Computed values

1. VYKBr6 in P-31c, no. 163: r²SCAN+U+rVV10 V_zz(V) -0.157 ×10²¹ V/m², (V_xx − V_yy)/V_zz at the V site 0.00, V quadrupolar coupling magnitude 0.197 MHz, max. NQR freq. (V) 0.042 MHz, V_zz(Br) -11.7 ×10²¹ V/m², (V_xx − V_yy)/V_zz at the Br site 0.47
2. CsBaF3 in C2/c: DFT-r2SCAN V_zz(Cs) -5.96 ×10²¹ V/m², (V_xx − V_yy)/V_zz at the Cs site 0.79, Cs quadrupolar coupling magnitude 0.494 MHz, max. NQR freq. (Cs) 0.099 MHz
3. Zr4SiAs in P4/mcc: DFT-r2SCAN V_zz(As) 18.1 ×10²¹ V/m², (V_xx − V_yy)/V_zz at the As site 0.00, As quadrupolar coupling magnitude 136 MHz, max. NQR freq. (As) 68.1 MHz
4. La2AcO4Br in P4/mmm: DFT-r2SCAN V_zz(O) -1.71 ×10²¹ V/m², (V_xx − V_yy)/V_zz at the O site 0.06, O quadrupolar coupling magnitude 1.06 MHz, max. NQR freq. (O) 0.317 MHz, V_zz(Br) -5.93 ×10²¹ V/m², (V_xx − V_yy)/V_zz at the Br site 0.00
5. NiCe in Cmcm, no. 63: DFT-r2SCAN V_zz(Ni) 5.27 ×10²¹ V/m², (V_xx − V_yy)/V_zz at the Ni site 0.62, Ni quadrupolar coupling magnitude 20.6 MHz, max. NQR freq. (Ni) 11.0 MHz
6. Na2BO3H in Pnma, no. 62: DFT-r2SCAN V_zz(H) 1.82 ×10²¹ V/m², (V_xx − V_yy)/V_zz at the H site 0.09, H quadrupolar coupling magnitude 0.126 MHz, max. NQR freq. (H) 0.097 MHz, V_zz(B) 2.59 ×10²¹ V/m², (V_xx − V_yy)/V_zz at the B site 0.53
7. UMgCsBr6 in P-31c, no. 163: r²SCAN+U V_zz(Cs) -4.03 ×10²¹ V/m², (V_xx − V_yy)/V_zz at the Cs site 0.00, Cs quadrupolar coupling magnitude 0.334 MHz, max. NQR freq. (Cs) 0.072 MHz, V_zz(Mg) -0.153 ×10²¹ V/m², (V_xx − V_yy)/V_zz at the Mg site 0.00
8. calcium hydroxybromide in P63mc, no. 186: DFT-r2SCAN V_zz(Br) 6.96 ×10²¹ V/m², (V_xx − V_yy)/V_zz at the Br site 0.00, Br quadrupolar coupling magnitude 52.0 MHz, max. NQR freq. (Br) 26.0 MHz
9. GaIn4IrY in P4/mmm, no. 123: DFT-r2SCAN V_zz(Ga) 3.91 ×10²¹ V/m², (V_xx − V_yy)/V_zz at the Ga site 0.00, Ga quadrupolar coupling magnitude 16.2 MHz, max. NQR freq. (Ga) 8.08 MHz
10. Sc2Cr2C3 in C2/m: DFT-r2SCAN V_zz(Sc) -3.74 ×10²¹ V/m², (V_xx − V_yy)/V_zz at the Sc site 0.52, Sc quadrupolar coupling magnitude 19.9 MHz, max. NQR freq. (Sc) 4.14 MHz, V_zz(Cr) -3.76 ×10²¹ V/m², (V_xx − V_yy)/V_zz at the Cr site 0.46
11. WRh2Zn in P4/mmm: DFT-r2SCAN V_zz(W) 2.60 ×10²¹ V/m², (V_xx − V_yy)/V_zz at the W site 0.00, V_zz(Rh) 4.14 ×10²¹ V/m², (V_xx − V_yy)/V_zz at the Rh site 0.00, V_zz(Zn) 0.04 ×10²¹ V/m², (V_xx − V_yy)/V_zz at the Zn site 0.00
12. BaSrCu2As2 in P-3m1: DFT-r2SCAN V_zz(As) -5.80 ×10²¹ V/m², (V_xx − V_yy)/V_zz at the As site 0.00, As quadrupolar coupling magnitude 43.6 MHz, max. NQR freq. (As) 21.8 MHz
13. Zn2CuCa3 in Pnma, no. 62: DFT-r2SCAN V_zz(Cu) 3.26 ×10²¹ V/m², (V_xx − V_yy)/V_zz at the Cu site 0.01, Cu quadrupolar coupling magnitude 17.3 MHz, max. NQR freq. (Cu) 8.66 MHz
14. VPuCsCl6 in P312, no. 149: r²SCAN+U V_zz(Cs) -5.99 ×10²¹ V/m², (V_xx − V_yy)/V_zz at the Cs site 0.08, Cs quadrupolar coupling magnitude 0.497 MHz, max. NQR freq. (Cs) 0.106 MHz, V_zz(V) -0.182 ×10²¹ V/m², (V_xx − V_yy)/V_zz at the V site 0.65
15. ordered ZrIn0.8Al0.2 in P4/mmm, no. 123: DFT-r2SCAN V_zz(Al) -2.89 ×10²¹ V/m², (V_xx − V_yy)/V_zz at the Al site 0.00, Al quadrupolar coupling magnitude 10.3 MHz, max. NQR freq. (Al) 3.08 MHz
16. SrZnSnP2O8 in P-1, no. 2: DFT-r2SCAN V_zz(Sr) 8.02 ×10²¹ V/m², (V_xx − V_yy)/V_zz at the Sr site 0.80, Sr quadrupolar coupling magnitude 59.1 MHz, max. NQR freq. (Sr) 9.33 MHz, V_zz(Zn) 6.43 ×10²¹ V/m², (V_xx − V_yy)/V_zz at the Zn site 0.47
17. CuNaBr4 in P21/c, no. 14: r²SCAN+rVV10 V_zz(Na) 0.59 ×10²¹ V/m², (V_xx − V_yy)/V_zz at the Na site 0.93, Na quadrupolar coupling magnitude 1.49 MHz, max. NQR freq. (Na) 0.845 MHz, V_zz(Cu) -11.5 ×10²¹ V/m², (V_xx − V_yy)/V_zz at the Cu site 0.06
18. calcium diamide in P21/c, no. 14: DFT-r2SCAN V_zz(Ca) -1.60 ×10²¹ V/m², (V_xx − V_yy)/V_zz at the Ca site 0.08, Ca quadrupolar coupling magnitude 1.58 MHz, max. NQR freq. (Ca) 0.339 MHz
19. Na4GeSe4·14H2O in C2, no. 5: r²SCAN+rVV10 V_zz(Ge) 1.52 ×10²¹ V/m², (V_xx − V_yy)/V_zz at the Ge site 0.48, Ge quadrupolar coupling magnitude 7.21 MHz, max. NQR freq. (Ge) 1.18 MHz
20. IrNiSr2O6 in P1, no. 1: r²SCAN+U V_zz(Ni) -0.55 ×10²¹ V/m², (V_xx − V_yy)/V_zz at the Ni site 0.41, Ni quadrupolar coupling magnitude 2.17 MHz, max. NQR freq. (Ni) 1.12 MHz
21. Co7ZrLa12 in R-3, no. 148: DFT-r2SCAN V_zz(Zr) 8.10 ×10²¹ V/m², (V_xx − V_yy)/V_zz at the Zr site 0.00, Zr quadrupolar coupling magnitude 34.5 MHz, max. NQR freq. (Zr) 10.3 MHz
22. C4H4N8O2 in P21/c: r²SCAN+rVV10 V_zz(O) -12.0 ×10²¹ V/m², (V_xx − V_yy)/V_zz at the O site 0.76, O quadrupolar coupling magnitude 7.40 MHz, max. NQR freq. (O) 2.04 MHz
23. Cu2Ba3 in P-3m1, no. 164: DFT-r2SCAN V_zz(Cu) -0.36 ×10²¹ V/m², (V_xx − V_yy)/V_zz at the Cu site 0.00, Cu quadrupolar coupling magnitude 1.94 MHz, max. NQR freq. (Cu) 0.969 MHz
24. In2ZnSeS3 in P2/m, no. 10: r²SCAN+rVV10 V_zz(Zn) -1.04 ×10²¹ V/m², (V_xx − V_yy)/V_zz at the Zn site 0.56, Zn quadrupolar coupling magnitude 3.07 MHz, max. NQR freq. (Zn) 0.872 MHz, V_zz(Se) 16.5 ×10²¹ V/m², (V_xx − V_yy)/V_zz at the Se site 0.68